crystal, system, method, remark, log10 of the uptake rate on Cu(111) over that on SiO2 (150 °C), log10 of the uptake rate on Cu(111) over that on SiO2 (250 °C), log10 of the uptake rate on Cu(111) over that on SiO2 (350 °C)
bare Cu(111) versus amorphous SiO2 with 4.1 OH per nm², "initial uptake of (cyclopentadienyl)tris(dimethylamido)hafnium after the inhibitor trichloro(propyl)silane (100 Pa; a full layer wherever it stays), precursor at 10 Pa", transition-state theory on rev-vdW-DF2//r²SCAN+rVV10 (no better than guessing on published processes), "this method missed its lab check on sticking probabilities; first steps on ideal surfaces, not a film's selectivity; one patch of a glass that a learned potential made; the slab has a lower form; this approach missed its lab check on selectivity; uptake on Cu(111) is rough", -1.6, -2.5, -3.1